First-principles data

Zr<sub>2</sub>Ru<sub>3</sub>Sn (P-3m1, No. 164) by HSE06 → CBM effective mass 0.34 m0